{"formula": "ordered CoPdSi1.5Ge0.5", "sg": "Pm, monoclinic", "xc": "MS2", "density of states within about 0.2 eV of the Fermi energy [states/eV per atom]": 0.320}
{"formula": "ordered Ta0.4Nb0.6N", "sg": "C2/m, monoclinic", "case": "at 8 GPa", "xc": "DFT (LDA)", "density of states within about 0.2 eV of the Fermi energy [states/eV per atom]": 0.388}
{"formula": "Al3N2As", "sg": "P3m1, trigonal", "xc": "DFT-r2SCAN", "density of states within about 0.2 eV of the Fermi energy [states/eV per atom]": 0.162}
{"formula": "Ag-Hg compound Ag2Hg", "sg": "P6/mmm, hexagonal", "xc": "DFT-PBEsol", "density of states within about 0.2 eV of the Fermi energy [states/eV per atom]": 0.327}